{"compound": "threefold-coordinated oxygen vacancy adjacent to Ta and Sr in HfO2 at Δμ(O) = −1 eV", "method": "hybrid DFT (HSE06)", "first-electron trap depth [eV]": 1.77, "relaxation energy E_rel of the first electron [eV]": 1.36, "effective Hubbard U of the defect [eV]": 0.286, "BE [eV]": 2.09}